Computed values

formula  system  method  work function φ [eV]
AlTa4C3 MAX phase(10-11) surface  outermost layer C (out of TaC), subsurface C, Ta, Ta (out of TaC) and Ta  DFT (r2SCAN)  4.70